Calculated properties

the reaction AlH2(CH3)* → AlH2* + CH3* on Al/Sc-terminated Al3Sc(111) was studied in optB88-vdW//rev-vdW-DF2 (remark: this method puts whole depositions too far uphill), where its ΔE_rxn (species adsorbed separately) equals 0.18 eV.